In the lab, AlPO4 (berlinite, P3121) shows a bulk modulus of 36 GPa (single crystal, isothermal, pressure derivative assumed 4, static compression). According to DFT (r2SCAN), AlPO₄ (C2, monoclinic) has a pressure derivative of the band gap of 92.5 meV/GPa, a calculated dE_g/d ln V of -0.99 eV, a calculated logarithmic volume derivative of the minimum direct bandgap of -0.89 eV and a bulk modulus of elasticity of 10.7 GPa.
According to DFT (r2SCAN), Sr₂LaGaO₅ (Fmmm, orthorhombic) has a pressure derivative of the band gap of -15.7 meV/GPa, a calculated dE_g/d ln V of 1.67 eV and a bulk modulus of elasticity of 106 GPa.